Computed values

crystal & symmetry & theory & cell volume per atom [Å3/atom] \\
\hline
Ga$_{2}$In$_{2}$SbAs$_{2}$P & Pmm2, No. 25 & PBE & 27.3 \\